Simulation summary

Within r2SCAN+rVV10, the reaction O-H* + AsCl3 → O-AsCl2* + HCl (first ligand exchange) on hydroxylated m-HfO2(-111) surface with 2.3 nm⁻² terminal and 2.3 nm⁻² bridging OH (A_cell = 1.31 nm²) (remark: this method missed its lab check on barriers; the reference surface relaxed to a lower form; the surface rearranged as it relaxed) is found to have an activation barrier (from the adsorbed state) of 0.49 eV, a transition-state energy (relative to the separated reactants) of -0.89 eV, a reverse barrier (from the adsorbed products) of 0.18 eV and an overall barrier (largest rise from any state to a later one, desorption included) of 0.71 eV. Within DFT (r2SCAN), an extra Ni atom in amorphous Al2SiO5 (mean over cells' lowest sites) (remark: not checked against measurements; a learned potential made the glass; inside a band) is found to have a transition level above valence band (+3/+2) of -1.05 eV. Within HSE06 ΔSCF on r2SCAN+rVV10 geometries, a Si atom (in SiH3; bonded to 3 H, and to Si of the surface) of reacted SiH2 (turned into SiH3 (with H from the slab, on Si)) on fully H-covered Si(111) (one terminal H per top Si) (coverage = 0.87/nm2) (remark: not checked against measurements; other products may be lower) is found to have a core-level Si 2p3/2 binding-energy shift (relative to Si bonded to 2 H in gaseous SiH2) of -3.47 eV. bulk AlN (P63mc) in which bismuth occupies 2.78% of the nitrogen positions (impurity density 1.3×10²¹ cm⁻³) (non-SOC calculation, ordered array of neutral impurities, host at its undoped r2SCAN lattice constants) was studied in HSE06 on r2SCAN geometries (remark: not checked against measurements), where its shift of the valence band edge on doping (aligned at the host's cores) equals -0.167 eV, its spectral weight kept by the valence band edge equals 86 %, its share of the valence band edge on Bi equals 1.1 %, its shift of the conduction band edge on doping (aligned at the host's cores) equals -0.122 eV, its spectral weight kept by the conduction band edge equals 84 % and its share of the conduction band edge on Bi equals 0.9 %. Within optB86b-vdW, a bilayer of H-WSTe (S-W-Te from the bottom) in AbA BcB stacking (atomic planes listed from the bottom, A/B/C for anions and a/b/c for cations) (remark: not checked against measurements; rough, as the gap is nearly or fully closed) is found to have a valence band maximum relative to the vacuum above of -3.351 eV and a conduction band minimum relative to the vacuum above of -3.205 eV. Within harmonic transition-state theory on optB88-vdW//rev-vdW-DF2, the reaction Ir(Me-amd)(CO)2* → Ir(Me-amd)(CO)* + CO* on Ir(111) precovered with 7.4 O per nm² (1.61 nm² cell, Me-amd: N,N'-dimethylacetamidinate) (remark: the same calculation in rev-vdW-DF2 missed its lab check on clean surfaces' barriers; the barrier may be too high, as the path starts above the reactants' lowest state; may be too fast, as any rise to the separated fragments isn't counted) is found to have a log10 of the forward rate constant in s⁻¹ (200 °C) of 5.3, a log10 of the forward rate constant in s⁻¹ (300 °C) of 6.6, a log10 of the forward rate constant in s⁻¹ (400 °C) of 7.6 and a log10 of the reaction probability per collision from the gas (300 °C, if the layer doesn't block it) of 0.0. Within HSE06 on r2SCAN+rVV10 geometries, cubic zinc-blende Al0.75Sc0.25N with 4.17% of the cations substituted by Ca and 4.17% by Si (stress-free, Al32Sc12Si2Ca2N48 SQS supercell, one configuration) (remark: not checked against measurements) is found to have a highest filled level relative to the wurtzite phase's (aligned at the anions) of 0.10 eV and a lowest empty level relative to the wurtzite phase's (aligned at the anions) of -0.53 eV. Within hybrid DFT (HSE06), Ca on Al's site next to interstitial Cu in α-Al2O3 (space group R-3c) (in its lowest form at each charge) (remark: not checked against measurements) is found to have a transition level above valence band (+2/+1) of 1.18 eV, a pressure coefficient of the transition level's height above the valence band (+2/+1) of -10 meV/GPa and a pressure coefficient of the transition level's depth below the conduction band (+2/+1) of 61 meV/GPa. Within optB88-vdW//rev-vdW-DF2, the reaction RhCl3* + Si* → RhCl2* + SiCl* on Si-terminated MnP-type RhSi(011) (axes b < a < c) precovered with 12.6 Si per nm² (slab cell with a surface area of 1.58 nm²) (remark: the same calculation in rev-vdW-DF2 missed its lab check on clean surfaces' barriers; the barrier may be too high, as the path starts above the reactants' lowest state; the surface itself rearranges; the layer rearranges into a higher form than its reference, and a lower one may exist; the search may have missed a lower arrangement of the layer; the clean surface's value is doubtful; further bonds break past the saddle) is found to have an energy of the transition state less that on the clean surface, both relative to the gas of 1.23 eV. Within RPBE//rev-vdW-DF2, the reaction Al(C2H5)3* → Al(C2H5)2* + C2H5* on Al-terminated γ-TiAl(110) precovered with 7.3 Br per nm² (slab cell with a surface area of 1.37 nm²) (remark: the surface itself rearranges; the layer has a lower arrangement that the search missed; the saddle has no imaginary mode on a rigid slab; may include a further rebuilding of the surface; the saddle is mainly another motion than the bond's breaking) is found to have an activation barrier from the adsorbed reactant of 0.35 eV. Within LDA on r2SCAN+rVV10 geometries, a shorted capacitor of polar (Pca21) ZrO2 (001) between W(110) electrodes (8 cation planes thick, bcc W strained to fit the film, abrupt single-domain model, polarization counted from cubic fluorite, with 1/2 N added for each outermost cation at its top interface) (remark: not checked against measurements; such voltages were far off in lab checks, mostly with the wrong sign) is found to have a built-in voltage (top electron barrier minus bottom, at zero displacement field) of -0.20 V. Within optB88-vdW//rev-vdW-DF2, the reaction Si3H8* → SiH3SiH2* + SiH3* on Ru/Si-terminated CsCl-type RuSi(110) precovered with 6.2 CO per nm² (0.97 nm² cell) (remark: not checked against measurements; it may split as it lands) is found to have a reaction energy (each species adsorbed separately) of -1.04 eV.